Simulation summary

formula  symmetry  system  theory  remark  formation energy from the elements [eV atom⁻¹]  measured
In3 O2 Y6  I4/mmm  -  HSE  doubtful: it includes the strain energy of another functional's geometry  -1.43  -
Sr2PdAuIn4  Amm2  -  r²SCAN  -  -0.67  -
Re1 S4 Zr1  C2/m  ultrathin sheet, 1 layer  rVV10  -  -0.93  -
Hf2 Mo1 Pd1  P4/mmm  -  MS1  doubtful: it includes the strain energy of another functional's geometry  -0.50  -
Al3 Ga2 La3 O14 Sn1  P321  -  MACE-MPA-0 (machine-learned potential)  -  -2.94  -
Cl2 H1 Rb3  P3̄m1  -  HSE  -  -1.42  -
Ge3 Se1 Sn2 Te4  R3m  -  LDA  doubtful: it includes the strain energy of another functional's geometry  -0.18  -
Nb3 P1 S6  P2₁/m  -  r²SCAN  -  -0.86  -
Bi2 Hf1 Mg1 Ni2  I4̄2d  -  GGA-PBEsol  -  -0.35  -
Al3 In1 P1 Sb3  Pm  -  r²SCAN  -  -0.30  -
Au2 Pb2 Sn2 Sr3  Cm  -  GGA-PBEsol  -  -0.59  -
Cu2 O5 S1  C2/m  -  r²SCAN  -  -1.07  formation enthalpy -1.213 eV/atom (single crystal, 298 K)
Hf3 In1 Ti1  Cmcm  -  vdW-DF3-opt2  doubtful: it includes the strain energy of another functional's geometry  -0.07  -
Ta2MoGa2  P4/mbm  -  GGA-PBEsol  -  -0.24  -
Na1 O5 P1 Te1  P1̄  -  GGA-PBEsol  -  -1.90  -
Ir2 Nb1 Rh1  P4/mmm  -  HSE  -  -0.76  -
Si4 Ti1 W2 Zr3  Amm2  -  PET-OMAD-S (machine-learned potential)  -  -0.77  -
Al4 Rh5 Zr1  P4/mmm  -  r²SCAN  -  -1.10  -
Ca1 Pb1 Zn1  P6₃mc  -  PET-OMAD-S (machine-learned potential)  -  -0.41  -
Li2SeI6  R-3  sheet, 1 layer  rVV10  -  -0.80  -
Al4 N1 P3  Cm  -  PET-MAD-S 1.6 (machine-learned potential)  -  -0.76  -
Ca4SiGeO8  Cmmm  -  GGA-PBEsol  -  -2.78  -
C1 Hf3 P1  Cmcm  -  HSE  doubtful: it includes the strain energy of another functional's geometry  -1.14  -
Ge1 N2 Si1 V4  P6̄m2  -  HSE  doubtful: it includes the strain energy of another functional's geometry  -0.78  -
Mn2 S8 Ti1 V1  P1̄  -  BEEF-vdW  doubtful: it includes the strain energy of another functional's geometry  -0.84  -
Co1 Ga3 Zr2  P6₃/mmc  -  GGA-PBEsol  -  -0.57  -
Al3 Au1 Si2 Y3  P6̄2m  -  r²SCAN+SOC  -  -0.78  -
Al4 Ir2 Rh1  P2/m  -  GGA-PBEsol  -  -0.82  -
Au1 Cd1 K1 S2  P2/c  -  SCAN+rVV10  doubtful: it includes the strain energy of another functional's geometry  -0.85  -
Ga1 La2 Ru2  C2/c  -  GGA-PBEsol  -  -0.37  -
Ir2 Ti1  Pnma  -  MACE-MPA-0 (machine-learned potential)  -  -0.74  -
Co3 Ni2 Pt1 Rh2  Cm  -  HSE  doubtful: it includes the strain energy of another functional's geometry  -0.21  -